EAM (force field) run on Ni2PtCo [Pmmm] finished: Voigt–Reuss–Hill shear modulus = 61.42 GPa, Young's modulus (Voigt–Reuss–Hill average) = 166.9 GPa, Hill-averaged Poisson ratio = 0.358, polycrystalline longitudinal sound velocity = 4.579 km s⁻¹, transverse wave speed c_T in a polycrystalline solid = 2.152 km s⁻¹, Debye temperature Θ_D from the average sound velocity = 318.3 K
GGA-PBEsol run on NbAs [I41md], on the lattice of NbP finished: Voigt–Reuss–Hill shear modulus = 112.3 GPa, Young's modulus (Voigt–Reuss–Hill average) = 296.1 GPa, C11 = 413.0 GPa, C12 = 251.2 GPa, C13 = 207.6 GPa, C33 = 318.2 GPa
EDIP (force field) run on 4H-silicon carbide [P6_3mc] finished: Voigt–Reuss–Hill shear modulus = 152.2 GPa, Young's modulus (Voigt–Reuss–Hill average) = 372.9 GPa, relative total energy (P3m1 phase taken as zero) = 0.00 meV per atom, Hill-averaged Poisson ratio = 0.225, Vickers hardness (empirical model) = 22.98 GPa, polycrystalline longitudinal sound velocity = 11.56 km s⁻¹; vs lab value: Young's modulus = 440 GPa (4-layer polytype, ceramic, mixed 4H/6H, powder with 0.22 wt% O, 3.19 g/cm3), Poisson's ratio = 0.21 (4-layer polytype, 298 K, 4H or 6H polytype), Knoop hardness = 23.98 GPa (4-layer polytype, ceramic, 300 g load, mixed 4H/6H, powder with 1.69 wt% O), longitudinal speed of sound = 13.5 km/s (4H); SiC (α, P63mc): shear modulus = 178 GPa (ceramic, 298 K, sintered)
SevenNet-0 (machine-learned potential) run on MgB2TiO6 [R-3] finished: Voigt–Reuss–Hill shear modulus = 70.39 GPa, Young's modulus (Voigt–Reuss–Hill average) = 178.2 GPa, C11 = 291.9 GPa, C12 = 91.78 GPa, C13 = 63.67 GPa, C33 = 169.6 GPa
SevenNet-0 (machine-learned potential) run on HfZrN2 [C2] finished: Voigt–Reuss–Hill shear modulus = 96.19 GPa, Young's modulus (Voigt–Reuss–Hill average) = 257.8 GPa, Hill-averaged Poisson ratio = 0.340, polycrystalline longitudinal sound velocity = 6.207 km s⁻¹, transverse wave speed c_T in a polycrystalline solid = 3.056 km s⁻¹, Debye temperature Θ_D from the average sound velocity = 446.2 K
GGA-PBEsol run on HfLi2N2 [P-3m1] finished: Voigt–Reuss–Hill shear modulus = 126.5 GPa, Young's modulus (Voigt–Reuss–Hill average) = 293.7 GPa, C11 = 389.1 GPa, C12 = 69.53 GPa, C13 = 58.94 GPa
PET-MAD-S 1.6+D3(BJ) (machine-learned potential) run on W4Se5Te3 [Cm] finished: Voigt–Reuss–Hill shear modulus = 26.67 GPa, Young's modulus (Voigt–Reuss–Hill average) = 66.19 GPa, Hill-averaged Poisson ratio = 0.241
PET-MAD-S 1.6 (machine-learned potential) run on Pb2Ag2ZrCa [P-62m] finished: Voigt–Reuss–Hill shear modulus = 24.70 GPa, Young's modulus (Voigt–Reuss–Hill average) = 66.14 GPa, C11 = 93.16 GPa, C12 = 46.71 GPa, C13 = 61.15 GPa, C33 = 93.71 GPa